Within harmonic transition-state theory on RPBE//rev-vdW-DF2, the reaction MoCp(CO)2(NO)* + O* → MoCp(CO)(NO)* + CO2* on Mo(321) (remark: only an estimate, as no saddle converged; further bonds break past the saddle) is found to have a log10(k_f/s⁻¹) at 200 °C, per site at unit coverages of -11.1, a log10(k_f/s⁻¹) at 300 °C, per site at unit coverages of -6.5, a log10(k_f/s⁻¹) at 400 °C, per site at unit coverages of -3.2 and a log10 of the reverse rate coefficient in s⁻¹ per surface site at 300 °C, for unit coverages of the reacting species of 1.4.
Within GGA-PBEsol, the band of the Si-O stretch of OH bonded to Si (mixed with the motion of the slab's own bonds; one mode per cell) at the reacting site after the step O-Hf(C5H5)(NMe2)2* → O-HfH(C5H5)(NMe2)* + MeN=CH2 (earlier: HfCp(NMe2)3 binds at O-H and loses NMe2 as HNMe2) on hydroxylated (101) face of α-cristobalite SiO2 with 4.9 OH nm⁻² present as single silanols (1.6 nm² cell) (remark: not checked against measurements; the product may have lower forms) is found to have an infrared intensity I_⊥ (per cell, field perpendicular to the surface plane) of 46 km/mol.
An O atom (bonded to 2 In, 1 Ga and 1 Zn at 1.94 to 2.24 Å) in amorphous InGaZnO_x (In/Ga/Zn molar ratio 2/1/3) (defect-free, quenched sample 2) was studied in LAK on r²SCAN geometries (remark: such values missed their lab check; a learned potential made the glass), where its ¹⁷O NMR quadrupolar coupling parameter C_Q equals 2.47 MHz.
A Si dangling bond (backed by three Si, a model of the Pb1 centre) near the interface of SiO2/Si(001) (0.6 Å into the Si from interface 2, total charge 0, reaction: Si-H + HF → Si-F + H2) was studied in RPBE + transition-state theory with a kT/h prefactor (remark: one path at one site in one model; the products have a lower arrangement; not checked against measurements), where its log10 of the ZPE-corrected reverse rate constant in s⁻¹ at 125 °C equals -9.4 and its log10 of the ZPE-corrected reverse rate constant in s⁻¹ at 400 °C equals 0.0.
HfO2:Mg (3.12 cat%) in the monoclinic P21/c phase with compensating V_O on 1.56% of sites (clamped to the polar phase's (111) plane at -2% biaxial strain, in its own lowest orientation, one quasi-random Hf31MgO63 cell) was studied in r²SCAN+rVV10 (remark: not checked against measurements; the monoclinic phase is strongly distorted), where its energy referenced to the polar Pca21 film equals 12.7 meV per formula unit.
Within HSE06 + Boltzmann transport with a constant mean free path, Hf4NiP (space group P4/mcc) (r2SCAN structure) (remark: the same calculation in r2SCAN missed its lab check; a component's sign depends on the scattering that is assumed) is found to have an initial slope dρ_H/dB of the ordinary Hall resistivity for B ∥ a at 295 K (negative if electron-like) of -1.74 ×10⁻¹⁰ m³/C, an ordinary Hall resistivity per unit field ρ_H/B at 295 K for weak B along c (negative for electron-like conduction) of -9.70 ×10⁻¹⁰ m³/C and an ordinary Hall coefficient R_0 in the weak-field limit at 295 K, averaged over directions (negative for electron-like carriers) of -4.39 ×10⁻¹⁰ m³/C.
Within transition-state theory on rev-vdW-DF2//r²SCAN+rVV10, the reaction O-H* + MoO2Cl2 → O-MoO2Cl* + HCl at a full inhibitor layer of butylphosphonic acid (bound by BuPO3H2 + OH* → PC4H10O3* + H2O; 3.4 per nm²), less one molecule per cell, on non-crystalline TiO2 with 4.1 surface OH groups per square nanometer (1.46 nm² cell, gas at 10 Pa) (remark: not checked against measurements; a lower path may exist; an unconfirmed saddle; one patch of a glass that a learned potential made; the reference layer relaxed to a lower form; with estimated vibrations) is found to have an Arrhenius activation energy at 400 °C, relative to the adsorbed state of 1.27 eV, a log10 of the rate constant from the adsorbed state in s⁻¹ at 400 °C of 3.7 and a log10 of the reaction probability per impingement at T = 400 °C of -9.6.
Within r²SCAN+rVV10, Ge-doped t-Hf0.5Zr0.5O2 (P42/nmc) with 6.25% cation substitution and 1.56% of O sites vacant, the vacancies left uncompensated (stress-free, one quasi-random Hf15Zr15Ge2O63 cell) (remark: not checked against measurements; the tetragonal cell is distorted, and is tetragonal only on average) is found to have a shortest pseudocubic lattice parameter of 5.063 Å, an intermediate pseudo-cubic cell parameter of 5.066 Å and a long-axis lattice parameter of the pseudocubic cell of 5.194 Å.
Within r²SCAN + Landauer transport, the W/W via interface, bcc (110) on both sides, with 3.5 S atoms/nm² at the interface (listed from the bottom up, close-packed rows parallel) (remark: this method missed its lab check on sharp joins of pure metals; an idealized interface) is found to have an ASR (area-specific resistance) of 0.602 fΩ m², a mean probability of electron backscattering at the interface of 32.5 % and a conductance per area from the Landauer formula of 0.5403 ×10¹⁵ S/m².
Within LAK + Boltzmann transport with a constant mean free path, orthorhombic Ni2Sc3Si3 (space group Cmcm) (r2SCAN structure, axes a < b < c) (remark: the same calculation in r2SCAN missed its lab check) is found to have an initial slope dρ_H/dB of the ordinary Hall resistivity for B ∥ a at 295 K (negative if electron-like) of -3.64 ×10⁻¹⁰ m³/C, an ordinary R_H (B ∥ b, B → 0, 295 K) of 5.28 ×10⁻¹⁰ m³/C, an ordinary Hall resistivity per unit field ρ_H/B at 295 K for weak B along c (negative for electron-like conduction) of 8.70 ×10⁻¹⁰ m³/C and an ordinary Hall coefficient R_0 in the weak-field limit at 295 K, averaged over directions (negative for electron-like carriers) of 3.45 ×10⁻¹⁰ m³/C.
Co(CH2CCH2)(ads) → Co(ads) + CH2CCH2(ads) on Co(0001) was studied in r²SCAN+rVV10//rev-vdW-DF2 (remark: the same calculation in rev-vdW-DF2 missed its lab check; the program warned about an electronic state), where its E_TS − E_IS, with the adsorbed reactant as initial state equals 0.69 eV.
Within r²SCAN+rVV10 on rescaled r²SCAN geometries, interstitial Ar in TiN (space group Fm-3m) (Ar takes a site of N and pushes that atom out, under 1 bar of Ar, if no compound forms) (remark: not checked against measurements; the small cell strains the interstitial, raising its energy) is found to have a log₁₀ c_eq (dissolved Ar atoms per host atom, T = 100 °C) of -205.8, a log₁₀ c_eq (dissolved Ar atoms per host atom, T = 400 °C) of -116.7 and a log₁₀ c_eq (dissolved Ar atoms per host atom, T = 800 °C) of -75.4.
gaseous ZrCl(NH2)3⁻ (doublet, anion of: triamidochlorozirconium) was studied in ωB97X-D3(BJ) (remark: the ion is at best metastable), where its Zr–Cl interatomic distance equals 2.538 Å, its shortest distance from the central zirconium atom to a ligand nitrogen atom equals 2.103 Å, its longest Zr–N distance from the central atom to a ligand equals 2.116 Å, its θ_min(Cl–Zr–N) equals 92 degrees, its widest Cl–Zr–N angle equals 159 degrees and its θ_min(N–Zr–N) equals 95 degrees.
Within RPBE//rev-vdW-DF2, hydrogen adatom layer on the CoSi(100) surface exposing both cobalt and silicon (1.17 nm² cell) (remark: not checked against measurements; the surface itself rearranges) is found to have a mean energy of formation per adsorbate from H2(g) at 23.9 per nm² of 0.12 eV.
AlH(hfac)/Ru(0001) (hfac: hexafluoroacetylacetonate) was studied in r²SCAN+rVV10//rev-vdW-DF2 (remark: the same calculation in rev-vdW-DF2 missed its lab check), where its ΔE_f (vs. Al(s), H2O(g), CH4(g), HF(g), H2(g)) equals 5.43 eV.
a neutral Ir atom interacting with a second neutral Ir atom in vacuum (lowest electronic state found, spin-unrestricted) was studied in scalar-relativistic r²SCAN, where its net number of unpaired electrons at 1.8 Å equals 2, its net number of unpaired electrons at 2 Å equals 4 and its net number of unpaired electrons at 2.2 Å equals 4.